Simulation summary

Sr4BiNTe (space group I4mm), temperature: 600, carriers: holes, doping: 19 | DFT (r2SCAN) | AMSET hole mobility along the second-best axis at 600 K: 13 cm² V⁻¹ s⁻¹ | polar optical phonon (POP) fraction of intrinsic hole scattering at 600 K: 97 % | Fröhlich scattering rate for holes in the pristine material at 600 K: 242.1 per ps | μh (p = 10¹⁹ cm⁻³, 600 K, AMSET): 10 cm² V⁻¹ s⁻¹ | AMSET electrical conductivity at 600 K for a hole concentration of 10¹⁹ cm⁻³: 16 S/cm | maximum p-type power factor along the best axis at 600 K from AMSET: 3.97 μW/(cm K²)